Task: estimate the BLYP result for BiGeHgSb (P-4) (superlattice period 2 + 2) (remark: doubtful: it includes the strain energy of another functional's geometry).
Answer: formation energy 0.10 eV per atom

Q: What does DFT (PBEsol) give for Nb2V2Pt (P2/c) (2 + 2 superlattice)?
A: The formation energy is -0.19 eV per atom.